4H-SiC (space group P63mc), As on Si's site next to B on Si's site, 4H polytype, charge 0, on the Si site with 4 C at 1.88 to 1.89 Å and the Si site with 4 C at 1.89 to 1.90 Å, atom: C with 1 B at 1.77 Å, 2 Si at 1.90 to 1.91 Å and 1 As at 1.93 Å, 1.8 Å from the defect; HSE06 ΔSCF on r2SCAN geometries (remark: such values missed their lab check); ΔEB(C 1s) relative to the same site in the perfect lattice 0.59 eV; C 1s core-level shift with respect to the site-averaged pristine bulk value 0.61 eV
distorted form of the adsorbate-free c-TaN(100) surface, C atom (bonded to H, 2 C and Pt) of intact adsorbed Pt(MeCp)Me3, surface coverage 0.65 nm⁻²; RPBE ΔSCF on r2SCAN+rVV10 geometries (remark: not checked against measurements; the thin slab distorts; the surface is metastable, as it has a lower form; partly dissociated, with a bond stretched by over 18%; the slab is probably too thin, so it may be 0.4 eV off); core-level C 1s binding-energy shift (relative to C bonded to H, 2 C and Pt in gaseous Pt(MeCp)Me3, 1.42, 1.43 and 2.33 Å from its heavy neighbours, after adding the adsorbate-free surface's work function) -1.90 eV
p(2×2) asymmetric-dimer reconstruction of clean Ge(100), C atom (in C5H5; bonded to H and 2 C, and to Ge of the surface) of the adsorbed product of the step MgCp2 → Mg(C5H5)* + C5H5*, surface coverage 0.78 nm⁻²; PBEsol ΔSCF on r2SCAN+rVV10 geometries (remark: not checked against measurements; the product may have lower forms); ΔBE(C 1s) vs. C bonded to H, 2 C and Mg in MgCp2(g) -0.72 eV
hydroxyl-covered monoclinic ZrO2(-111) with a bridging OH density of 4.5 × 10¹⁴ cm⁻², C atom (bonded to 3 F and C; one of 2 alike) of intact adsorbed hexafluoroacetylacetone (enol), surface coverage 0.75 nm⁻²; HSE06 ΔSCF on r2SCAN+rVV10 geometries (remark: not checked against measurements; at best metastable, as a reacted form is lower; a bond of the surface opens); ΔBE(C 1s) relative to the C bonded to 3 F and C in gaseous hfacH, average of 2 such atoms -2.08 eV
bare GaN(10-10), C atom (in C8H13Pt; bonded to H, 2 C and Pt; one of 2 alike) of reacted Pt(MeCp)Me3 (split into C8H13Pt (on Ga and N) and CH3 (on Ga)), coverage 1.01 per nm²; r2SCAN ΔSCF on r2SCAN+rVV10 geometries (remark: not checked against measurements; other products may be lower); core-level C 1s binding-energy shift (relative to C bonded to H, 2 C and Pt in gaseous Pt(MeCp)Me3, a mean over 4 such atoms) -0.40 eV; initial-state part of the C 1s shift (relative to C bonded to H, 2 C and Pt in gaseous Pt(MeCp)Me3, a mean over 4 such atoms) 1.16 eV; final-state (screening) part of the C 1s shift (relative to C bonded to H, 2 C and Pt in gaseous Pt(MeCp)Me3, a mean over 4 such atoms) -1.56 eV
TiN(111), with a full layer of O in the places of the next N, and H on one O in three, C atom (in C8H27HfN4; bonded to 3 H and N; one of 8 alike) of reacted Hf(NMe2)4 (turned into C8H27HfN4 (with H3 from the slab, on O)), coverage 0.62 per nm²; PBEsol ΔSCF on r2SCAN+rVV10 geometries (remark: not checked against measurements; an idealized termination; other products may be lower; the hole is probably overscreened in this small cell); core-level C 1s binding-energy shift (relative to C bonded to 3 H and N in gaseous Hf(NMe2)4, a mean over 8 such atoms, after adding the adsorbate-free surface's work function) -0.20 eV
amorphous HfO2 with a surface fluorine density of 6.7 nm⁻², C atom (bonded to 3 H and C) of intact adsorbed acetic acid, surface coverage 0.84 nm⁻²; PBEsol ΔSCF on r2SCAN+rVV10 geometries (remark: not checked against measurements; one small patch, and a learned potential made the glass; the surface is metastable, as it has a lower form; at best metastable, as a reacted form is lower; a bond of the surface opens); C 1s BE shift (reference: C attached to C and 3 H in AcOH vapor) -0.05 eV
Ru(0001), with a quarter layer of O in hcp hollows (2×2), C atom (bonded to 3 H and C; one of 2 alike) of intact adsorbed iPrOH, coverage 0.99 per nm²; PBEsol ΔSCF on r2SCAN+rVV10 geometries (remark: not checked against measurements; the hole is probably overscreened in this small cell); core-level C 1s binding-energy shift (relative to C bonded to 3 H and C in gaseous iPrOH, a mean over 2 such atoms, after adding the adsorbate-free surface's work function) -0.31 eV
α-cristobalite SiO2(101) with 4.9 Q³ silanols/nm², C atom (bonded to 3 H and C; one of 9 alike) of intact adsorbed Al(tBu)3, surface coverage 0.61 nm⁻²; HSE06 ΔSCF on r2SCAN+rVV10 geometries (remark: not checked against measurements); core-level C 1s binding-energy shift (relative to C bonded to 3 H and C in gaseous Al(tBu)3, a mean over 9 such atoms) -0.85 eV
bare Rh(111), C atom (in CH3; bonded to 3 H, and to Rh of the surface) of the adsorbed product of the step SiMe3* → SiMe2* + Me* (earlier: SiMe3(NMe2) dissociates at its bond to NMe2), coverage 1.01 per nm²; r2SCAN ΔSCF on r2SCAN+rVV10 geometries (remark: not checked against measurements; the product may have lower forms); core-level C 1s binding-energy shift (relative to C bonded to 3 H and Si in gaseous SiMe3(NMe2), after adding the adsorbate-free surface's work function) -1.70 eV; initial-state C 1s CLS (ref.: C bonded to 3 H and Si in gas-phase DMATMS, work function Φ of the adsorbate-free surface added) 1.47 eV; final-state term of ΔEB(C 1s) relative to C bonded to 3 H and Si in gaseous (CH3)3SiN(CH3)2 (adsorbate-free work function φ added to the surface EB) -3.17 eV
bare MgO(100) surface, C atom (bonded to 3 H and N; one of 6 alike) of intact adsorbed ZrCp(NMe2)3, surface coverage 0.71 nm⁻²; HSE06 ΔSCF on r2SCAN+rVV10 geometries (remark: not checked against measurements; a bond of the surface opens); ΔBE(C 1s) relative to C bound to 3 H and N in CpZr(NMe2)3 vapor -0.78 eV
zincblende indium(III) phosphide (space group F-43m), C-S pair (C_P–S_P), charge 0, atom: C with 4 In at 2.21 to 2.24 Å, part of the defect; HSE06 ΔSCF on r2SCAN geometries (remark: such values missed their lab check; one k-point can split like atoms by about 0.3 eV); C 1s core-level binding energy shift relative to substitutional C on the P site in charge state -1 0.31 eV
bare Ti(0001), C atom (in C2H6N; bonded to 3 H and N) of reacted SiMe2(NMe2)2 (split into C4H10NSi (on Ti), 2 × H (on Ti) and C2H6N (on Ti)), coverage 0.84 per nm²; r2SCAN ΔSCF on r2SCAN+rVV10 geometries (remark: not checked against measurements; other products may be lower); vacuum-referenced C 1s binding-energy shift (work function of the adsorbate-free surface added) vs. gas-phase SiMe2(NMe2)2 (C bonded to 3 H and N) -0.81 eV; initial-state part of the C 1s shift (relative to C bonded to 3 H and N in gaseous SiMe2(NMe2)2, after adding the adsorbate-free surface's work function) 1.53 eV; final-state (screening) part of the C 1s shift (relative to C bonded to 3 H and N in gaseous SiMe2(NMe2)2, after adding the adsorbate-free surface's work function) -2.34 eV
hydroxylated α-Al2O3(0001) termination with 15.3 μ-OH/nm², C atom (bonded to 2 H, N and C) of intact adsorbed AlH3(NEtMe2), surface coverage 0.73 nm⁻²; HSE06 ΔSCF on r2SCAN+rVV10 geometries (remark: not checked against measurements); core-level C 1s binding-energy shift (relative to C bonded to 2 H, N and C in gaseous AlH3(NEtMe2)) -1.18 eV
(2×2) phase of fcc-site O on Ir(111) at 1/4 ML coverage, C atom (in CO; bonded to O, and to O and Ir of the surface) of reacted dicobalt hexacarbonyl tert-butylacetylene (split into C10H10Co2O4 (on Ir), CO (on Ir and O) and CO2 (with O from the slab, with no bond to the surface)), surface coverage 0.98 nm⁻²; RPBE ΔSCF on r2SCAN+rVV10 geometries (remark: not checked against measurements; other products may be lower); core-level C 1s binding-energy shift (relative to C bonded to O and Co in gaseous CCTBA, a mean over 6 such atoms, after adding the adsorbate-free surface's work function) -1.32 eV
β-Si3N4(0001) termination carrying 6.0 OH + 6.0 NH per nm², C atom (in C8H25N4Zr; bonded to 3 H and N; one of 8 alike) of reacted Zr(NMe2)4 (turned into C8H25N4Zr (with H from the slab, on O)), surface coverage 0.67 nm⁻²; PBEsol ΔSCF on r2SCAN+rVV10 geometries (remark: not checked against measurements; the surface is metastable, as it has a lower form; other products may be lower); ΔEB C 1s relative to Zr(NMe2)4 in the gas phase, C with 3 H and N neighbours, averaged over 8 atoms 0.11 eV
OH-terminated amorphous Ta2O5 (4.7 OH nm⁻²), C atom (in C9H21O3Ti; bonded to H, O and 2 C; one of 3 alike) of the adsorbed product of the step O-H* + Ti(OiPr)4 → O-Ti(OiPr)3* + iPrOH, surface coverage 0.79 nm⁻²; PBEsol ΔSCF on r2SCAN+rVV10 geometries (remark: not checked against measurements; one small patch, and a learned potential made the glass; the surface is metastable, as it has a lower form; the product may have lower forms); core-level C 1s binding-energy shift (relative to C bonded to H, O and 2 C in gaseous Ti(OiPr)4) -0.76 eV
bare (0001)-oriented cobalt surface, C atom (bonded to H, 2 C and Ru; C-C 1.50 to 1.54 Å, C-Ru 2.15 Å; one of 2 alike) of intact adsorbed (benzene)(1,3-cyclohexadiene)ruthenium, surface coverage 1.19 nm⁻²; PBEsol ΔSCF on r2SCAN+rVV10 geometries (remark: not checked against measurements; partly dissociated, with a bond stretched by over 18%); core-level C 1s binding-energy shift (relative to C bonded to H, 2 C and Ru in gaseous Ru(C6H6)(chd), C-C 1.43 to 1.52 Å, C-Ru 2.16 Å, after adding the adsorbate-free surface's work function) -0.30 eV
c-boron nitride, C-Si pair (C_B–Si_B), charge 0, atom: C with 3 N at 1.49 to 1.53 Å and 1 Si at 1.87 Å, part of the defect; r2SCAN ΔSCF (remark: such values missed their lab check); C 1s core-level binding energy shift relative to substitutional C on the N site in charge state -1 5.85 eV; initial-state C 1s binding-energy shift with respect to the C_N defect with charge -1 6.23 eV; final-state component of the C 1s CLS (vs. C_N with q = -1) -0.38 eV
AlN(0001) with 0.75 ML NH2 and 0.25 ML NH3 together capping every top Al atom, C atom (bonded to 3 H and C; one of 3 alike) of intact adsorbed AlEt3, surface coverage 1.00 nm⁻²; r2SCAN ΔSCF on r2SCAN+rVV10 geometries (remark: not checked against measurements; the slab has an unscreened polarization field); C 1s core-level shift with respect to C bound to 3 H and one C in gas-phase triethylaluminum -2.13 eV; ΔEIS(C 1s) vs. C bonded to 3 H and C in gaseous AlEt3 -1.08 eV; screening-induced part of the C 1s core-level shift relative to the C bonded to 3 H and C in free Al(C2H5)3 molecules -1.05 eV
adsorbate-free β-Ga2O3(010), C atom (in C4H10Al; bonded to 3 H and C; 2.2 Å above the adsorbate-free surface's top heavy atom) of reacted AlEt3 (split into C4H10Al (on Ga and O) and C2H5 (on Ga)), surface coverage 0.73 nm⁻²; PBEsol ΔSCF on r2SCAN+rVV10 geometries (remark: not checked against measurements; the surface is metastable, as it has a lower form; other products may be lower); C 1s core-level shift with respect to C bound to 3 H and one C in gas-phase triethylaluminum 0.34 eV
bare anatase TiO2(101), C atom (in C9H21O3Ti; bonded to H, O and 2 C; C-O 1.41 Å, C-C 1.52 Å) of the adsorbed product of the step Ti(OiPr)4 → Ti(OiPr)3* + OiPr*, coverage 0.86 per nm²; r2SCAN ΔSCF on r2SCAN+rVV10 geometries (remark: not checked against measurements; the product may have lower forms); core-level C 1s binding-energy shift (relative to C bonded to H, O and 2 C in gaseous Ti(OiPr)4) 0.78 eV; initial-state part of the C 1s shift (relative to C bonded to H, O and 2 C in gaseous Ti(OiPr)4) 1.81 eV; final-state (screening) part of the C 1s shift (relative to C bonded to H, O and 2 C in gaseous Ti(OiPr)4) -1.03 eV
(0001) face of wurtzite-structure ZnO after hydroxylation, carrying 5.6 OH bridges per nm², C atom (in C7H19N2Sn; bonded to 3 H and C; one of 2 alike) of the adsorbed product of the step O-H* + Sn(iPr)(NMe2)3 → O-Sn(iPr)(NMe2)2* + HNMe2, surface coverage 0.92 nm⁻²; HSE06 ΔSCF on r2SCAN+rVV10 geometries (remark: not checked against measurements; the slab has an unscreened polarization field; the product may have lower forms); core-level C 1s binding-energy shift (relative to C bonded to 3 H and C in gaseous Sn(iPr)(NMe2)3) -1.51 eV
nitrided SiO2/4H-SiC(11-20), C atom (bonded to 1 C at 1.58 Å and 3 Si at 1.91 to 1.93 Å; bonded to the added C; 2.1 Å into the 4H-SiC from the interface) at C on Si's site (charge 0; 0.9 Å into the 4H-SiC from the interface) in a stack; HSE06 ΔSCF (remark: atoms' shifts narrowly missed their lab check; one small model of the interface); ΔEB(C 1s) relative to the mean EB inside the 4H-SiC without the defect 0.62 eV
bare (110)-oriented tungsten surface, C atom (bonded to O and Ru, and to 3 W of the surface) of intact adsorbed RuCpEt(CO)2, surface coverage 0.88 nm⁻²; r2SCAN ΔSCF on r2SCAN+rVV10 geometries (remark: not checked against measurements); core-level C 1s binding-energy shift (relative to C bonded to O and Ru in gaseous RuCpEt(CO)2, after adding the adsorbate-free surface's work function) -3.15 eV; initial-state part of the C 1s shift (relative to C bonded to O and Ru in gaseous RuCpEt(CO)2, after adding the adsorbate-free surface's work function) 0.32 eV; final-state (screening) part of the C 1s shift (relative to C bonded to O and Ru in gaseous RuCpEt(CO)2, after adding the adsorbate-free surface's work function) -3.47 eV
hydroxylated (0001) slab of hexagonal La2O3 (OH coverage: 10.0 nm⁻²), C atom (in C9H24N3Zr; bonded to 3 H and N; one of 3 alike) of the adsorbed product of the step O-H* + Zr(NEtMe)4 → O-Zr(NEtMe)3* + HNEtMe, surface coverage 0.83 nm⁻²; r2SCAN ΔSCF on r2SCAN+rVV10 geometries (remark: not checked against measurements; one of several forms of this termination; the surface is metastable, as it has a lower form; the product may have lower forms; a little less sure, as it converged slowly); C 1s BE shift relative to the average over 4 C atoms with 3 H and one N neighbor in free Zr(NEtMe)4 molecules -1.47 eV; final-state (screening) part of the C 1s shift (relative to C bonded to 3 H and N in gaseous Zr(NEtMe)4, a mean over 4 such atoms) -0.80 eV
bare C54-TiSi2(001), C atom (in CH3AlCl2; bonded to 3 H and Al, and to Ti of the surface) of reacted AlMeCl2 (inserted into a surface bond), coverage 0.64 per nm²; PBEsol ΔSCF on r2SCAN+rVV10 geometries (remark: not checked against measurements; the thin slab distorts; the surface is metastable, as it has a lower form; other products may be lower); core-level C 1s binding-energy shift (relative to C bonded to 3 H and Al in gaseous AlMeCl2, after adding the adsorbate-free surface's work function) -2.52 eV
hydroxylated (111) surface of bixbyite-type Y2O3 with a bridging OH coverage of 3.1 nm⁻², C atom (in C2H3O2; bonded to 3 H and C) of reacted acetic acid (split into C2H3O2 (on Y) and H (on O)), surface coverage 0.52 nm⁻²; HSE06 ΔSCF on r2SCAN+rVV10 geometries (remark: not checked against measurements; other products may be lower); C 1s BE shift (reference: C attached to C and 3 H in AcOH vapor) -1.62 eV
Si(100)-(2×1), with one OH and one H on each dimer, and every OH on the same side of the row, C atom (in C12H31MoN4; bonded to 3 H and C; one of 6 alike) of reacted Mo(NtBu)2(NMe2)2 (turned into C12H31MoN4 (with H from the slab, on O)), coverage 0.42 per nm²; PBEsol ΔSCF on r2SCAN+rVV10 geometries (remark: not checked against measurements; the surface is metastable, as it has a lower form; other products may be lower); core-level C 1s binding-energy shift (relative to C bonded to 3 H and C in gaseous Mo(NtBu)2(NMe2)2) -0.28 eV
bare Cu(111), C atom (bonded to 2 H, C and In) of intact adsorbed (3-dimethylaminopropyl)dimethylindium, coverage 1.14 per nm²; PBEsol ΔSCF on r2SCAN+rVV10 geometries (remark: not checked against measurements; partly dissociated, with a bond stretched by over 18%; at best metastable, as a reacted form is lower); core-level C 1s binding-energy shift (relative to C bonded to 2 H, C and In in gaseous InMe2(dmp), after adding the adsorbate-free surface's work function) -0.97 eV
amorphous Si2N2O with 1.7 NH2, 3.4 OH and 3.4 NH per nm², C atom (bonded to 2 H and 2 C; one of 2 alike) of intact adsorbed butanal, coverage 0.85 per nm²; HSE06 ΔSCF on r2SCAN+rVV10 geometries (remark: not checked against measurements; one small patch, and a learned potential made the glass; the surface is metastable, as it has a lower form); core-level C 1s binding-energy shift (relative to C bonded to 2 H and 2 C in gaseous butanal, a mean over 2 such atoms) -0.92 eV
CuAu-I ordered InGaAs2 (space group P-4m2), C-Sn pair (C_As–Sn_In), In and Ga in alternate (001) planes (the real alloy is mostly random), charge 0, atom: C with 2 Ga at 2.07 Å, 1 Sn at 2.21 Å and 1 In at 2.29 Å, part of the defect; HSE06 ΔSCF on r2SCAN geometries (remark: such values missed their lab check; one k-point can split like atoms by about 0.3 eV); C 1s core-level binding energy shift relative to substitutional C on the As site in charge state -1 0.63 eV